formula & space group & system & method & remark & surface formation energy [J/m2] \\
\hline
Mo5Mn & P4/mmm & (110) surface & r²SCAN & - & 2.8 \\
tetragonal GdPt$_{2}$Si$_{2}$ & P4/nmm, tetragonal & (112) slab & r2SCAN+rVV10 & - & 1.6 \\
tetragonal MgHg$_{2}$CdTe$_{4}$ & I$\bar{4}$2m, tetragonal & (110) slab & r2SCAN+rVV10 & - & 0.3 \\
tetragonal Mg$_{3}$Au$_{2}$ & I4/mmm, tetragonal & (001) slab & r²SCAN & - & 0.8 \\
tetragonal Nb$_{4}$CrSi$_{3}$ & I4/mcm, tetragonal & (210) slab & r²SCAN & - & 2.5 \\
cubic Ag$_{2}$TiIn & Fm$\bar{3}$m, cubic & (111) slab & r²SCAN & - & 1.3 \\
LBO (lithium triborate) & Pna2$_{1}$, orthorhombic & (201) slab & r²SCAN & - & 0.6 \\
trigonal tellurium & P3$_{1}$21, trigonal & (11$\bar{2}$0) slab & r2SCAN+rVV10 & - & 0.3 \\
cubic Mg$_{3}$HgTe$_{4}$ & P$\bar{4}$3m, cubic & (310) slab & r2SCAN+rVV10 & - & 0.5 \\
orthorhombic CsNb$_{2}$S$_{4}$ & Pnnm, orthorhombic & (010) slab & r2SCAN+rVV10 & - & 0.3 \\
orthorhombic HfZr$_{2}$N$_{4}$ & Cmcm, orthorhombic & (001) slab & r2SCAN+rVV10 & may be polar & 2.0 \\
Y2Mn5Co12 & R-3m & (0001) surface & r²SCAN & - & 1.8 \\
hexagonal Sc$_{4}$InN$_{3}$ & P6$_{3}$/mmc, hexagonal & (10$\bar{1}$0) slab & r²SCAN & - & 1.5 \\
orthorhombic Zr$_{2}$Pd$_{3}$P$_{3}$ & Pnma, orthorhombic & (100) slab & r²SCAN & - & 1.2 \\
orthorhombic Sr$_{2}$Ni$_{5}$Zn$_{5}$ & Cmmm, orthorhombic & (110) slab, spin polarization neglected & r²SCAN & - & 1.1 \\
ScPdSi & Pnma & (101) surface & r²SCAN & - & 1.4 \\
trigonal Co$_{2}$Ga$_{3}$ & P$\bar{3}$m1, trigonal & (10$\bar{1}$0) slab, spin polarization neglected & LDA & - & 1.8 \\
tetragonal HgBeSi$_{2}$N$_{4}$ & I$\bar{4}$, tetragonal & (102) slab & r²SCAN & - & 1.7 \\
monoclinic SmBi$_{3}$S$_{6}$ & P2$_{1}$/m, monoclinic & (100) slab & r2SCAN+rVV10 & - & 0.5 \\
orthorhombic Hf$_{4}$SiN$_{2}$ & Cmcm, orthorhombic & (110) slab & r²SCAN & - & 2.1 \\
LiSr4In3 & R-3m & (01-18) surface & r2SCAN+rVV10 & - & 0.7 \\
tetragonal In$_{4}$Te & I4/m, tetragonal & (101) slab & r2SCAN+rVV10 & - & 0.4 \\
tetragonal Fe$_{5}$Co$_{6}$Al & I4/mmm, tetragonal & (116) slab & r²SCAN & - & 2.7 \\
tetragonal Ca$_{3}$SnSe$_{4}$ & P4/mmm, tetragonal & (111) slab & r²SCAN & - & 0.4 \\
orthorhombic Cu$_{2}$ZnSiTe$_{2}$Se$_{2}$ & Fmm2, orthorhombic & (113) slab & r2SCAN+rVV10 & - & 0.6 \\
MnIr2 & Cm & (111) surface & r²SCAN & - & 2.4 \\
cubic Ca$_{3}$ZnO & Pm$\bar{3}$m, cubic & (110) slab & r²SCAN & - & 0.7 \\
Cu2CdSiTe2S2 & Fmm2 & (001) surface & r²SCAN & may be polar & 0.7 \\
cubic MgHg$_{3}$Te$_{4}$ & P$\bar{4}$3m, cubic & (110) slab & r2SCAN+rVV10 & - & 0.3 \\
rock-salt SnAs & Fm-3m & (110) surface & r²SCAN & - & 0.5 \\
Ba3TiTa4O15 & Pc & (010) surface & r²SCAN & - & 1.3 \\
rhombohedral K2Sn2O3 & R-3m & (0001) surface & r2SCAN+rVV10 & - & 0.4 \\